Q: What does DFT (LDA) give for Ca4Cd3Ag (space group Im-3m)?
A: The calculated electronic band gap is 0.00 eV.

Task: estimate the hybrid DFT (HSE06) result for Mo incorporated on the Zr sublattice (MoZr) in ZrS (space group I41md) (substituted fraction x = 1/18) (remark: doubtful: the k-points may have missed a band edge, or a crossing of bands).
Answer: calculated largest gap near EF 0.236 eV and calculated HOMO-LUMO gap 0.236 eV
As measured, undoped ZrS (NaCl type, Fm-3m) has a band gap of 0 eV (a metal, no gap).

Task: estimate the r2SCAN+SOC result for YPt3As(100) surface (space group I4mm) (4.0-Å-thick slab) (remark: doubtful).
Answer: density of states within about 0.2 eV of the Fermi energy 0.578 states/eV per atom

Q: What does SOGGA give for Br incorporated on the O sublattice (BrO) in NiRh2O4 (space group I41/amd) (substituted fraction x = 1/16) (remark: doubtful: it includes the strain energy of another functional's geometry)?
A: The ΔE_sub is 2.20 eV.

Q: What does DFT (PBEsol) give for MgMnRhPt (space group F-43m)?
A: The incompressibility is 161 GPa.

Q: What does DFT (r2SCAN) give for the (110) surface of CoB (space group Pnma) (7.8 Å film)?
A: The work function φ is 5.17 eV.

Q: What does SevenNet-l3i5 (machine-learned potential) give for MnFe6Ni7 (space group P4/mmm)?
A: The E_form is -0.08 eV atom⁻¹.

Task: estimate the WC result for Ru9Ir (space group P-6m2) (remark: doubtful: it includes the strain energy of another functional's geometry).
Answer: E_form -0.01 eV atom⁻¹

Q: What does DFT (r2SCAN) give for Ca3PdAg2 (space group P4/mmm)?
A: The a-axis length is 3.629 angstrom and the lattice parameter c is 10.84 angstrom.

Task: estimate the hybrid DFT (HSE06) result for CuTa2O6(100) surface (space group P-1) (3.6-Å-thick slab) (remark: not the ground state).
Answer: magnetization M 0.11 μ_B/atom

Task: estimate the r2SCAN+D3(BJ) result for NaC(010) surface (space group Immm) (10.8-Å-thick slab).
Answer: E_vac − E_VBM 5.40 eV

Q: What does DFT (PBEsol) give for Au5In (space group P2/m)?
A: The density of states within about 0.2 eV of the Fermi energy is 0.301 states/eV per atom, the Hill-averaged shear modulus GH is 23.54 GPa, the VRH Young's modulus is 67.15 GPa, the polycrystalline Poisson's ratio ν (Hill average) is 0.426, the aggregate compressional wave velocity VP is 3.252 km/s and the transverse elastic wave velocity in the polycrystal is 1.167 km/s.